Simulation summary

According to r2SCAN+rVV10, a neutral N interstitial in TaFe4Zn in F-43m (24-atom cell) has a density of states within about 0.4 eV of the Fermi level of 0.608 states/eV per atom, a spin polarisation near the Fermi level of -7.10 %, a net spin moment of the cell of 27.86 μB and a largest spin moment on one atom of 2.376 μB.

At the HISS level, the neutral point defect Vac_V (site 4 of 7) in orthorhombic V₁₅Co in Cmmm (32-atom host supercell) shows a density of states within about 0.4 eV of the Fermi level of 0.884 states/eV per atom.

According to r2SCAN, the (001) surface of cubic Ba₃Pd₄Zn₄ in I-43m (t_film = 7.9 Å) has a density of states within about 0.2 eV of the Fermi level of 0.470 states/eV per atom.

At the HSE06+D3(BJ) level, an atomically thin sheet of monoclinic Hf₅S₈Se₂ in C2/m (1-layer) shows an ionization potential of 6.71 eV.

At the r2SCAN level, K substituting for Ra in RaHfO3 in Pm-3m (1 in 8) shows a lattice constant a of 4.198 Å, a mean distance from the doped site to its 12 nearest neighbours of 2.991 Å and a change in volume per atom of -0.532 %.

According to r2SCAN+SOC, the neutral point defect In_Bi in tetragonal CaIn₂Bi in P4/mmm (32-atom supercell, referenced to the pure elements) (remark: doubtful: it includes the strain energy of another functional's geometry) has a defect formation energy of 0.24 eV.

According to PET-MAD-S 1.6 (machine-learned potential), CaMg2S3 in P-3m1 has a lowest optical phonon at the zone centre (negative if imaginary) of 132.5 cm⁻¹.

At the LDA level, cubic NpO in Fm-3m (remark: doubtful) shows a calculated band gap of 0.00 eV.